r2SCAN meta-GGA run on Ti2FeCoRh2Al2 in P-4m2 finished: average Bader charge of Ti = 1.46 e, average Bader charge of Fe = -0.96 e, average Bader charge of Co = -0.95 e, average Bader charge of Rh = -2.29 e, average Bader charge of Al = 1.79 e
HSE06 hybrid DFT run on FeSbO2Cl in P1 finished: theoretical minimum direct energy gap = 3.25 eV, theoretical energy gap including spin-orbit interaction = 3.21 eV
r²SCAN with spin–orbit coupling run on AgSnSbTe3 in P2_1/m finished: band gap Eg including spin-orbit coupling (r2SCAN) = 0.31 eV
r2SCAN meta-GGA run on NdZn5 in P6/mmm finished: perceptual lightness L* = 79, a* = 1, CIELAB yellow-blue coordinate b* = -2, chroma in the CIE L*a*b* colour space = 3
r2SCAN meta-GGA run on Sc2AlCrS6 in R3 finished: 11 component of the elastic stiffness tensor in Voigt notation = 149 GPa, 12 component of the elastic stiffness tensor in Voigt notation = 69.6 GPa, 13 component of the elastic stiffness tensor in Voigt notation = 63.7 GPa, 33 component of the elastic stiffness tensor in Voigt notation = 138 GPa, 44 component of the elastic stiffness tensor in Voigt notation = 44.1 GPa, 14 component of the elastic stiffness tensor in Voigt notation = -2.9 GPa
r²SCAN+U shifted to the HSE06 gap run on Ag2FeScO4 in P-3m1 finished: RI (long-wavelength limit) = 2.35, optical permittivity ε_opt = 5.51, optical constant n at 589 nm = 2.50, long-wavelength birefringence = 0.118, double refraction for 589 nm light = 0.169, Abbe coefficient = 9.7
r2SCAN meta-GGA run on Na2CrIr2S6 in C2/m finished: shortest Ir–S distance = 2.38 Å, shortest Cr–S distance = 2.44 Å, shortest Na–S distance = 2.85 Å
r²SCAN+rVV10 run on RhGeSe4 in C2/m finished: rigidity modulus = 25.6 GPa, modulus of elasticity in tension = 67.3 GPa, Poisson ratio (ν) = 0.31, density = 6.62 g/cm³, B = 52.4 GPa, universal elastic anisotropy (AU) = 4.8